Calculated properties

HSE06 gives La2CN3Cl [Cmmm, orthorhombic] a calculated largest energy gap near the Fermi level of 2.760 eV and a calculated HOMO-LUMO gap of 2.760 eV.

SOGGA gives Zr4Sb2AsP [P-3m1, trigonal] (remark: doubtful: it includes the strain energy of another functional's geometry) a ΔE_f of -1.14 eV/atom.

r²SCAN+D3(BJ)-ATM predicts that an atomically thin sheet of Pd3V2S8 [P-3m1, trigonal] (2L) has a conduction band minimum below the vacuum level of 5.40 eV.

WC gives K2MnCl4Br2 [I4/mmm, tetragonal] a net magnetic moment μ of 0.33 μ_B/atom.

PBEsol gives a Fe8Co(100) slab [I4/mmm, tetragonal] (film thickness 8.4 Å) an E_surf of 3.06 J m⁻².

HSE06 predicts that the (100) surface of Zn4STe3 [I-42m] (11.8 Å film) has an E_surf of 0.67 J m⁻².

PBEsol+DMFT predicts that SrFe2P4 [I4/mmm, tetragonal] has a maximum PM-phase persistent d-shell moment of 0.209 μ_B and a largest instantaneous d-electron local moment of 1.655 μ_B.

r²SCAN predicts that a RbNiBr3(11-20) slab [P63/mmc, hexagonal] (film thickness 10.9 Å) (remark: not the ground state) has a net magnetic moment μ of 0.40 μ_B/atom.